Computed values

formula	system	functional	remark	result
elementary step MoO(CH$_2$CHCHCH$_2$)* + * → Mo(CH$_2$CHCHCH$_2$)* + O* on Mo(110)	-	harmonic transition-state theory on rev-vdW-DF2	this method missed its lab check on barriers; no saddle was found on the path	log10 of the reverse rate constant in s⁻¹ at 300 °C, per site at unit coverages 7.1
amorphous gallium zinc oxide (1:5 Ga:Zn) with one O replaced by Cl	O site originally coordinated by two Ga (1.82, 1.84 Å) and one Zn (1.98 Å), Fermi level at the CBM, referenced to ½Cl$_2$ and ½O$_2$	HSE06	a learned potential made the glass; not checked against measurements; one site in one model	E$_{form}$, charge state +1 2.31 eV
AlN(10$\bar{1}$0) with NH$_2$ and H coadsorbed on all surface Al and N sites, respectively (one per site)	reaction NH2* + aniline → NHPh* + NH3 (surface group's replacement), calculated in a cell of 0.93 square nanometers	HSE06-D3(BJ)//r2SCAN+rVV10	-	calculated band gap of the thin slab before the reaction step (surface states included) 4.89 eV; slab HOMO energy vs. vacuum before reaction -5.95 eV; lowest unoccupied orbital energy of the unreacted slab on the vacuum scale -1.06 eV; calculated E$_{LUMO}$ − E$_{HOMO}$ of the thin slab in the TS configuration (surface states counted) 3.46 eV; calculated post-reaction bandgap of the thin slab with surface states included and any volatile product desorbed 4.06 eV; ε$_{HOMO}$ of the product slab relative to the vacuum level after removal of any volatile product -5.40 eV
reaction Co(iPr-amd)* → Co* + iPr-amd* on Co/Si-terminated CoSi2(110)	iPr-amd: N,N'-diisopropylacetamidinate	r2SCAN+rVV10//rev-vdW-DF2	the same calculation in rev-vdW-DF2 missed its lab check	E$_a$ from the adsorbed reactant 0.37 eV
InGaZnO$_4$ in the amorphous phase	Zn atom (bonded to 4 O; 2.43 Å from the defect) at interstitial H (charge -1; as a hydroxyl; nearest metals Zn at 2.4 Å, Ga at 2.6 Å, In at 2.6 Å, In at 2.9 Å and Zn at 3.2 Å)	HSE06 on r2SCAN geometries	such values missed their lab check; a learned potential made the glass; it may ionize in a larger cell; metals trap two of the electrons, and in HSE06 such forms are almost never as stable as charge +1; includes a lasting rearrangement of the glass	⁶⁷Zn quadrupolar coupling constant C_Q -23.7 MHz
otherwise clean (2×4)-reconstructed (001) surface of GaP with mixed dimers	reaction CH3* + H* → CH4(g) (recombinative desorption) at the two atoms of one dimer (Ga-CH3 and P-H), cell cross-section 2.36 nm² parallel to the surface	RPBE//r2SCAN+rVV10	r2SCAN+rVV10 missed its lab check on barriers; a higher saddle may lie on the way; the surface rearranged as it relaxed	activation energy 1.60 eV; reverse barrier from the adsorbed products 1.73 eV
substrate-free HfO$_2$ film with a thickness of 6 cation layers, cut parallel to the (100) plane of the polar Pca21 crystal	polar axis c, 1×2 cell, bare, doped with 1 Al for Hf and 1 interstitial H per 51 Å² cell, dopants in the outermost cation layer	PBEsol on r2SCAN+rVV10 geometries	not checked against measurements; the doped film is only metastable	E$_{sol}$ (from α-Al2O3 and H$_2$O, releasing m-HfO$_2$) -1.055 eV per Al; doping-induced change in the vacuum level difference (dopant-side surface minus opposite surface) -0.20 eV
NiAs-type IrSn	-	r2SCAN + spin-orbit coupling	not checked against measurements	electron-phonon coupling strength λ 0.390; λ$_{tr}$ along the a axis 0.376; c-axis transport electron–phonon coupling constant 0.444; ω$_{ln}$ (log-averaged phonon frequency) 9.62 meV
amorphous HfO2 with 6.7 OH per nm²	reaction O-[C5H13O2Si]* + Hf(NEtMe)4 → O-Hf(NEtMe)3* + [C5H13O2Si]NEtMe* (Hf(NEtMe)4 = tetrakis(ethylmethylamido)hafnium) at a full inhibitor layer of trimethoxy(propyl)silane (bound by Si(nPr)(OMe)3 + H* → SiC5H13O2* + CH4O; 2.5 per nm²), less one molecule per cell,, 1.19 nm² cell	ωB97M-V//r2SCAN+rVV10	not checked against measurements; an unconfirmed saddle; crowded by its periodic images; one patch of a glass that a learned potential made	ΔE‡ (from the adsorbed state) 1.57 eV
gaseous BMeBr2	name: dibromo(methyl)borane	r2SCAN-D4//ωB97X-D3(BJ)	-	adiabatic IE 9.87 eV
amorphous In-Ga-Zn oxide (In:Ga:Zn = 2:1:1)	O atom (bonded to 1 In, 1 Ga and 2 Zn at 1.89 to 2.14 Å), defect-free, quenched sample 7	HSE06 on r2SCAN geometries	such values missed their lab check; a learned potential made the glass	¹⁷O QCC (C_Q) 3.40 MHz
Au-doped Cu Σ5 (310)[001] symmetric tilt grain boundary (fcc)	A = 0.81 nm² per solute	RPBE	only its sign in r2SCAN was checked against measurements	Rice-Wang change in work of separation per solute atom, solute at its most stable site on either fracture surface (negative if embrittling) -0.06 eV
CH$_3$CH* on Co(0001)	-	rev-vdW-DF2	-	shortest C–Co bond length between adsorbate and surface 1.95 Å; shortest H–Co bond length between adsorbate and surface 1.65 Å; d$_{max}$(C-H) within the adsorbate 1.21 Å; C-C bond length of the adsorbed species 1.52 Å
a shorted capacitor of wurtzite Ga0.67Sc0.33N (0001) between Nb-ended NbN(111) electrodes	8 cation planes thick, ordered alloy with zigzag chains of the rarer cation, rock-salt NbN strained to fit the film, abrupt single-domain model	LDA on r2SCAN+rVV10 geometries	the same calculation in HSE06 missed its lab check; the electrode is strained by up to 6.2%	n-type Schottky barrier with polarisation pointing away from the interface 1.06 eV; E$_C$ − E$_F$ at the interface that the polarisation points towards 0.88 eV; depth of the valence-band maximum below the electrode Fermi level (P away from the interface) 2.05 eV; Φ$_p$ (P pointing toward the interface) 2.22 eV
sapphire (aluminium oxide)	Be on the Al site, charge -1, atom: O with 1 Be at 1.63 Å and 3 Al at 1.85 to 1.97 Å, 1.6 Å from the defect	r2SCAN	-	ground-state Bader charge of O -1.69 e; defect-induced change in the Bader charge on oxygen -0.02 e
Al(111) surface carrying 7.3 adsorbed hydrogen atoms per nm², with no termination before adsorption	simulation cell with a 0.83 nm² cross-section parallel to the surface	r2SCAN+rVV10	a rebuilt layer, which a real surface needn't reach; from a provisional projection	mean hydrogen–aluminum ICOHP for added hydrogen that is 2-fold coordinated by aluminum and sits over 0.6 Å below at least one of those atoms -3.04 eV; avg. H-Al ICOBI bond order (added H bonded to 2 Al, ≥1 of them over 0.6 Å above it) 0.42